Calculated properties

According to PBEsol, ThCr2Si2-type BaRh₂As₂ [I4/mmm] has an electronic density of states near the Fermi level (within about 0.2 eV) of 0.640 states/eV per atom.